Simulation summary

Calculations on the (101) surface of Zr4ON in I41md (ending in Zr over Zr2O, Zr and N) with DFT (r2SCAN) yield an electron work function of 3.9 eV.
Calculations on the (21-30) facet of La5Ru19P12 in P-62m, #189 (LaRu-terminated, with RuP beneath) with DFT (r2SCAN) yield an electron work function of 3.7 eV.
With r2SCAN+rVV10, we obtain for the (001) surface of Sr7Bi3O2 in I4/mmm (ending in O over 2 Sr) an electron work function of 3.4 eV.
Calculations on the (110) facet of Ca6Ag16N in Im-3m, #229 (terminated by 2 Ca, with Ag beneath) with DFT (r2SCAN) yield an electron work function of 3.2 eV.
With DFT (r2SCAN), we obtain for the (001) facet of Lu3Cu4Si4 in Immm, #71 (terminated by a half layer of Lu, with 2 Cu beneath) an electron work function of 3.4 eV.
With DFT (r2SCAN), we obtain for the (20-1) facet of Mg5Rh in C2/m, #12 (Mg-terminated, with Mg and Rh beneath) an electron work function of 3.0 eV.
With DFT (r2SCAN), we obtain for the (110) facet of Ba in Im-3m, #229 (Ba-terminated, with Ba beneath) an electron work function of 2.4 eV. In the lab, Ba (Im-3m) shows a work function of 2.52 eV (approximate, photoelectric threshold).
Calculations on the (10-12) surface of GdAuSn in P63mc (ending in Sn over Gd2Au) with DFT (r2SCAN) yield an electron work function of 3.8 eV.